Simulation summary

* Sc4TeS2 (space group Cmcm): DFT (r2SCAN) reflectance at 450 nm 42 %, reflectance at 550 nm 52 %, reflectance at 633 nm 55 %, reflectance at 650 nm 56 %
* Ag1 Nb3 O8 (space group Ibam): DFT (r2SCAN) second-order elastic constant C44 13.7 GPa, second-order elastic constant C55 55.2 GPa, second-order elastic constant C66 127 GPa
* LaAuTe (space group P4/nmm): r²SCAN+rVV10 average partial charge on lanthanum by Bader partitioning 1.72 e, average partial charge on gold by Bader partitioning -0.63 e, average partial charge on tellurium by Bader partitioning -1.08 e
* K4ZnAs2 (space group R-3m): hybrid DFT (HSE06) calculated lowest direct bandgap 1.49 eV, calculated fundamental gap including spin–orbit effects 1.42 eV
* Br5 Cd2 Cl2 Cs3 (space group I4/mmm): r²SCAN+rVV10 shifted to the HSE06 gap index of refraction at 589 nm for light polarized perpendicular to the c-axis 1.87, index of refraction for c-polarized light (589 nm) 1.86
* Ti5MoBi2 (space group I4/mmm): DFT (r2SCAN) average atomic basin volume of titanium from Bader analysis 13.5 Å^3, average atomic basin volume of molybdenum from Bader analysis 24.6 Å^3, average atomic basin volume of bismuth from Bader analysis 27.4 Å^3
* Bi1 Cr1 O6 Ti1 (space group P42nm): r²SCAN+U net magnetization 0.00 Bohr magnetons per atom
* C2H9N2O5PTi (space group P21/c): r²SCAN+U+rVV10 electron effective mass m* 4.00 m_0